Simulation summary

With GGA-PBEsol, we obtain for tetragonal Nb-Ru-Pt compound Nb₃Ru₄Pt in I4/mmm a bulk modulus of 261 GPa.
With SevenNet-0 (machine-learned potential), we obtain for rhombohedral CdLaPS in R3̄m a bulk modulus of 67 GPa.
With Stillinger-Weber (force field), we obtain for CdZn4S2Se3 in Imm2 a bulk modulus of 72 GPa.
With r²SCAN, we obtain for tetragonal Nb-Mg compound Nb₂Mg in I4/mmm a bulk modulus of 92 GPa.
Calculations on tetragonal Ni-Pt-Cu compound Ni₃Pt₄Cu in P4/mmm with GGA-PBEsol yield a bulk modulus of 245 GPa.
Calculations on Li3SbO4 in C2/m with GGA-PBEsol yield a bulk modulus of 88 GPa.
With PET-OMat-S (machine-learned potential), we obtain for orthorhombic Hf-W compound Hf₃W in Immm (at the lattice parameters of Ta₃W) a bulk modulus of 199 GPa.
Calculations on trigonal Ta₃TiC₂Pb₂ in P3m1 with r²SCAN yield a bulk modulus of 150 GPa.
With rVV10, we obtain for monoclinic C₉H₁₀P₂ in P2₁ a bulk modulus of 11 GPa.
With PET-MAD-S 1.6 (machine-learned potential), we obtain for orthorhombic magnesium mercury telluride (MgHg₂Te₃) in Imm2 a bulk modulus of 38 GPa.
Calculations on IrRu7 in Fm-3m with SevenNet-0 (machine-learned potential) yield a bulk modulus of 281 GPa.
With PET-OMat-S (machine-learned potential), we obtain for orthorhombic GaVO₄ (gallium vanadate) in Cmmm (at the lattice parameters of GaTaO₄) a bulk modulus of 100 GPa.
Calculations on CdMg5S6 in P3m1 with GGA-PBEsol yield a bulk modulus of 59 GPa.
Calculations on orthorhombic molybdenum manganese aluminum boride (MoMn₂AlB₄) in Pmmm with r²SCAN yield a bulk modulus of 220 GPa.
Calculations on hexagonal thallium iridium sulfide (TlIrS₂) in P6₃/mmc with HSE yield a bulk modulus of 78 GPa.
Calculations on tetragonal Mg-Sn-Al compound Mg₆SnAl in P4/mmm with SevenNet-l3i5 (machine-learned potential) yield a bulk modulus of 42 GPa.
Calculations on cubic gold tin antimonide (AuSnSb) in F4̄3m with GGA-PBEsol yield a bulk modulus of 80 GPa.
With MACE-MPA-0 (machine-learned potential), we obtain for hexagonal Mo-Mn-Ni compound MoMnNi₆ in P6̄m2 a bulk modulus of 206 GPa.
With MACE-MPA-0 (machine-learned potential), we obtain for cubic Rh₂₁B₆Sn₂ in Fm3̄m a bulk modulus of 247 GPa.
Calculations on tetragonal Ir-Pt compound Ir₄Pt₅ in I4/mmm with PET-OMat-S (machine-learned potential) yield a bulk modulus of 266 GPa.
With MACE-MPA-0 (machine-learned potential), we obtain for rhombohedral BaHfS₃ (barium hafnium sulfide) in R3̄ a bulk modulus of 49 GPa.
With r2SCAN+rVV10, we obtain for rhombohedral Ba₂SBr₂ in R3̄m (at the lattice parameters of Pb₂SBr₂) a bulk modulus of 54 GPa.
Calculations on trigonal Hg₆S₄SeTe in P3m1 with Stillinger-Weber (force field) yield a bulk modulus of 60 GPa.
With PET-OMat-S (machine-learned potential), we obtain for tetragonal UAsS in P4/nmm a bulk modulus of 91 GPa. Experiment gives it a bulk modulus of 105 GPa.
With SevenNet-0 (machine-learned potential), we obtain for orthorhombic Ta-Mo-Ru-Rh compound TaMoRuRh₅ in Pmm2 a bulk modulus of 245 GPa.
Calculations on Cu4AgAl5 in P4/mmm with r²SCAN yield a bulk modulus of 120 GPa.
With PET-OMat-S (machine-learned potential), we obtain for tetragonal copper iron antimonide (CuFeSb) in P4/nmm a bulk modulus of 92 GPa.
Calculations on TiAu2Zn in P4/mmm with GGA-PBEsol yield a bulk modulus of 141 GPa.
Calculations on cubic Ag-Tl compound Ag₇Tl in Fm3̄m with SevenNet-0 (machine-learned potential) yield a bulk modulus of 77 GPa.
Calculations on rhombohedral BaSnO₃ (barium stannate) in R3̄m with HSE yield a bulk modulus of 104 GPa. When BaSnO3 (Pm-3m) is measured, the bulk modulus is 145.87 GPa (ceramic, 298 K, 95% dense, derived from measured E and G).
Calculations on orthorhombic Ni-Au-Cu-In compound Ni₃AuCu₂In₂ in Amm2 with MACE-MPA-0 (machine-learned potential) yield a bulk modulus of 117 GPa.
With PET-OMAD-S (machine-learned potential), we obtain for hexagonal strontium rhodium tin arsenide (SrRh₆Sn₃As) in P6̄m2 a bulk modulus of 152 GPa.